* NiZrGeSi (Pmn2₁): GGA-PBEsol lowest optical phonon at the zone centre (negative if imaginary) 65.11 cm⁻¹, electron-phonon coupling constant λ 0.286, electrons' mean free path at 300 K 6.579 nm
* Li2Mg2SbP (P4mm): PET-OMat-S (machine-learned potential) lowest optical phonon at the zone centre (negative if imaginary) -123.1 cm⁻¹
* anatase (TiO₂), +1.6% [001] uniaxial strain, lateral dimensions fixed: r²SCAN lowest optical phonon at the zone centre (negative if imaginary) 131.5 cm⁻¹
* AuLiCu2 (P4/mmm): HISS lowest optical phonon at the zone centre (negative if imaginary) 125.6 cm⁻¹
* Zr₃Sb₂O₃ (Cmcm): GGA-PBEsol lowest optical phonon at the zone centre (negative if imaginary) -194.3 cm⁻¹
* PtZr2S3Se3 (P3m1): rVV10 lowest optical phonon at the zone centre (negative if imaginary) 23.17 cm⁻¹
* Zn₄ScSr (Pmmm), in the unit cell of CaScZn₄: r²SCAN lowest optical phonon at the zone centre (negative if imaginary) 92.45 cm⁻¹
* AlNaS₂ (R3̄m): MACE-MPA-0 (machine-learned potential) lowest optical phonon at the zone centre (negative if imaginary) 146.8 cm⁻¹
* ordered Sc₀.₆₂₅In₀.₃₇₅N (Immm): r²SCAN lowest optical phonon at the zone centre (negative if imaginary) 119.3 cm⁻¹, mean lattice thermal conductivity at 300 K 13.76 W/(m K), mean lattice thermal conductivity at 300 K with a single isotope of each element 13.77 W/(m K)
* KBa2AsO5 (Immm): GGA-PBEsol (remark: doubtful: two programs disagree under PBEsol) lowest optical phonon at the zone centre (negative if imaginary) -194.7 cm⁻¹
* MoZr2TiN4 (Pmm2): PET-OMat-S (machine-learned potential) lowest optical phonon at the zone centre (negative if imaginary) -178.9 cm⁻¹
* InZnNbHf (P4mm): GGA-PBEsol lowest optical phonon at the zone centre (negative if imaginary) 92.89 cm⁻¹
* Zn₂Ge₂P₂SbAs (P1), (001) biaxial strain, ε_∥ = +2.4%, ε_⊥ = 0: MACE-MPA-0+D3(BJ) (machine-learned potential) lowest optical phonon at the zone centre (negative if imaginary) 69.28 cm⁻¹
* PbAg₂SrS₄ (I4̄2m): PET-MAD-S 1.6 (machine-learned potential) lowest optical phonon at the zone centre (negative if imaginary) 52.22 cm⁻¹
* Y2Zn (I4/mcm): MACE-MPA-0 (machine-learned potential) lowest optical phonon at the zone centre (negative if imaginary) 45.14 cm⁻¹
* W₂V₃ (I4/mmm): r²SCAN lowest optical phonon at the zone centre (negative if imaginary) 86.00 cm⁻¹
* PbCl4 (C2/c), at 1.5 GPa: LDA+SOC lowest optical phonon at the zone centre (negative if imaginary) 36.26 cm⁻¹
* Zr2InC (R3m): HSE lowest optical phonon at the zone centre (negative if imaginary) 82.65 cm⁻¹
* kotulskite (PdTe), +0.5% biaxial strain parallel to (0001): N12 lowest optical phonon at the zone centre (negative if imaginary) 74.19 cm⁻¹
* BiLi₂KS₄ (I4̄2m): HSE lowest optical phonon at the zone centre (negative if imaginary) 86.57 cm⁻¹
* Pd₅Ti₃ (P4/mmm), -1.5% biaxial strain parallel to (001): r²SCAN lowest optical phonon at the zone centre (negative if imaginary) 68.43 cm⁻¹
* FePTe (P2₁/c), in the unit cell of FeAsTe: r²SCAN lowest optical phonon at the zone centre (negative if imaginary) 107.1 cm⁻¹
* ScZnS₂ (R3̄m): r²SCAN lowest optical phonon at the zone centre (negative if imaginary) 82.59 cm⁻¹, resistivity from phonons at 300 K (in the basal plane) 73.98 μΩ cm, resistivity from phonons at 300 K (along c) 61.72 μΩ cm, electron-phonon coupling constant λ 0.542, electrons' mean free path at 300 K 3.096 nm
* Hf₂GeS₄Se₂ (Cm), -1.5% [010] uniaxial strain, lateral dimensions fixed: rVV10 lowest optical phonon at the zone centre (negative if imaginary) -45.95 cm⁻¹
* As4Se5 (P21/m): MACE-MPA-0+D3(BJ) (machine-learned potential) lowest optical phonon at the zone centre (negative if imaginary) 19.27 cm⁻¹
* Ga₂Ir₂YMg (P3̄m1), +2% biaxial strain parallel to (0001): HSE lowest optical phonon at the zone centre (negative if imaginary) 72.60 cm⁻¹
* MoVGe₄ (C2/m): HSE lowest optical phonon at the zone centre (negative if imaginary) 140.1 cm⁻¹
* CTe2 (Pa-3), at 6 GPa: PET-OMat-S+D3(BJ) (machine-learned potential) lowest optical phonon at the zone centre (negative if imaginary) -105.5 cm⁻¹
* AgPd₃Ca₂ (R3̄m): MACE-MPA-0 (machine-learned potential) lowest optical phonon at the zone centre (negative if imaginary) 63.48 cm⁻¹
* ZrSi₅C₆ (R3): PET-OMAD-S (machine-learned potential) lowest optical phonon at the zone centre (negative if imaginary) 146.9 cm⁻¹
* ordered Sn₀.₅Si₀.₅O₂ (Cmmm), [001], [010] shear strain component = +4.5%: r²SCAN lowest optical phonon at the zone centre (negative if imaginary) 148.8 cm⁻¹, mean lattice thermal conductivity at 300 K 24.60 W/(m K), mean lattice thermal conductivity at 300 K with a single isotope of each element 25.48 W/(m K)
* K₃GeSe₃ (C2/m), -3.6% biaxial strain parallel to (010): r²SCAN lowest optical phonon at the zone centre (negative if imaginary) 49.54 cm⁻¹, mean electronic relative permittivity 4.119, long-wavelength refractive index (mean over directions) 2.030